First-principles data

We ran r2SCAN+D3(BJ)-ATM on ordered GaSb0.875P0.125 (F-43m) and found that its formation energy referenced to the F-43m phases of GaP and GaSb is 33.77 meV per atom.